crystal  symmetry  case  functional  remark  result
TaTi3Ge4Si4  C2  -  SCAN  -  N(E) within ~0.4 eV of E$_{F}$ 0.292 states/eV per atom
ordered In$_{0.5}$Al$_{1.5}$O$_{3}$  R32, #155  ε$_{biax}$ = -2% in the (0001) plane  PBE+D3  -  calculated E$_{gap}$ 4.0 eV
Sm$_{2}$Cr$_{17}$C$_{3}$  R-3m, #166  -  PBE  -  mean atomic volume 13 Å3/atom
tetragonal La2ScRuO6 (lanthanum scandium ruthenium oxide)  P4/mmm  -  PBE  doubtful  near-E$_{F}$ spin polarization -38.72 %; maximum site-projected spin moment 0.671 Bohr magnetons
Ni$_{6}$GeSi$_{5}$  Pmm2, #25  ε$_{biax}$ = -2.4% in the (001) plane  PBEsol  -  length of lattice vector a 2.950 Å; unit-cell parameter b 3.187 Å; length of lattice vector c 14.33 Å; theoretical density 6.966 g/cc; ⟨d$_{NN}$⟩ 2.343 Å; distance from silicon to the closest atom in its first coordination shell 2.330 Å
HfMoN2  P-6  -  r2SCAN  -  length of lattice vector a 5.233 Å; length of lattice vector c 5.820 Å; theoretical density 10.92 g/cc; ⟨d$_{NN}$⟩ 2.087 Å
ordered PbSn$_{0.5}$Ge$_{0.5}$F$_{4}$  P4mm, #99  -  r²SCAN+rVV10  -  hole effective mass m$_{h}$* harmonically averaged over directions 2.992 m_0
ScTaC$_{2}$  Imma, #74  -  PBEsol  -  mean atomic volume 11 Å3/atom
CdInS$_{2}$Br  C2/m, #12  -  r2SCAN  -  E$_{form}$ -0.9 eV per atom
lithium aluminum disulfide (LiAlS$_{2}$)  R-3m, #166  -  PET-OMat-S (machine-learned potential)  -  bulk elastic modulus 65 GPa
GeSc$_{2}$SeTe$_{3}$  Imm2, #44  -  PET-OMAD-S (machine-learned potential)  -  mean atomic volume 27 Å3/atom
ReMoO$_{6}$  Cmmm, #65  -  PET-MAD-S 1.6 (machine-learned potential)  -  Voigt–Reuss–Hill shear modulus 107.6 GPa; Young's modulus (Voigt–Reuss–Hill average) 268.4 GPa
SnSiSSe3  -  sheet, on the lattice of SnGeSSe3  revPBE  doubtful  electron affinity (EA) 5.7 eV
rock-salt zirconium nitride  Fm-3m, #225  -  PET-OMat-S (machine-learned potential)  without LO-TO splitting  maximum zone-center phonon frequency (no LO-TO splitting) 462 cm-1
Sn$_{3}$SiGe$_{5}$C$_{9}$  P31m, #157  ε$_{biax}$ = +1% in the (0001) plane  HSE06@PBE  -  calculated E$_{gap}$ 2.0 eV
PbSnHfTiO6  F-43m  at 3 GPa  HSE03  doubtful: the step to a band edge, which was taken from another method's bands, may not hold here  calculated E$_{gap}$ 3.2 eV